When tetragonal Zr₂AgNi₃In₂ (space group P4̄m2) (uniaxial [001] strain of +3%, laterally clamped) is calculated with SOGGA11, the calculated band gap is 0.00 eV.
When InGaAlTe4 (space group P-421m) (P-4 order with 33% unlike pairs) is calculated with PBEsol, the calculated band gap is 0.00 eV.
We ran r2SCAN+rVV10 on Pd4NiAgIn6 (space group I4/mmm) and found that its calculated band gap is 0.00 eV.
We ran LDA (VWN) on Bi2O2Se (space group I4/mmm) and found that its calculated band gap is 0.37 eV.
When NaPbCoH6 (space group F-43m) is calculated with HSE06, the calculated band gap is 2.76 eV.
We ran sX-LDA on rhombohedral SbInF₆ (space group R3̄) (-0.75% biaxial strain parallel to (0001)) and found that its calculated band gap is 4.31 eV.
When tetragonal YGeTaO₆ (space group P4₂nm) is calculated with OFR2, the calculated band gap is 2.73 eV.
We ran LDA+SOC on fluorite-type PtSn₂ and found that its calculated band gap is 0.00 eV.
We ran r2SCAN0 on orthorhombic MgZnV₂O₆ (space group Amm2) (all spins aligned parallel) and found that its calculated band gap is 5.20 eV.
We ran r²SCAN on tetragonal KAuSe (space group P4/nmm) and found that its calculated band gap is 0.00 eV.
We ran r2SCAN+SOC on V2CSb (space group P63/mmc) and found that its calculated band gap is 0.00 eV.
When orthorhombic ZrCoNi (space group Cmcm) (constrained to the TaCoNi lattice) is calculated with HISS, the calculated band gap is 0.00 eV.
We ran HSEsol on CsNaMgCdBi2 (space group Pmm2) and found that its calculated band gap is 0.18 eV.
When Ti3Fe2Pt (space group P4/mmm) is calculated with OFR2, the calculated band gap is 0.00 eV.
We ran PBEsol on monoclinic TaW₃C₂N₂ (space group Cm) ([001] axis strained uniaxially by +0.8%) and found that its calculated band gap is 0.00 eV.
When tetragonal La₃AuN₃ (space group P4/mmm) ([100] axis strained uniaxially by +2.25%) is calculated with HSE06, the calculated band gap is 0.00 eV.
We ran HISS on tetragonal Hf₂Cu₂PbSiAs₂ (space group P4̄m2) and found that its calculated band gap is 0.00 eV.
We ran HSE06 on tetragonal MnNi₂In₃ (space group P4/mmm) (4.5 GPa) and found that its calculated band gap is 0.00 eV.
When TaGe (space group Cmmm) is calculated with HSE06, the calculated band gap is 0.00 eV.
When trigonal Hf₃S₂Te₄ (space group P3m1) is calculated with HSE06+D3(BJ), the calculated band gap is 0.00 eV.
We ran B3PW91 on Cs2CdPbO4 (space group P1) and found that its calculated band gap is 2.23 eV.
We ran TM on TaMoAuAl5 (space group Pmm2) (+1% biaxial strain in the (100) plane, other dimensions held) and found that its calculated band gap is 0.00 eV.
When rhombohedral Cd₃ZnS₄ (space group R3̄m) (4 GPa) is calculated with r²SCAN, the calculated band gap is 0.57 eV.
As measured, V3Pt (Pm-3n) has a band gap of 0 eV (A15, a metal, no gap). We ran WC on A15 V₃Pt and found that its calculated band gap is 0.00 eV.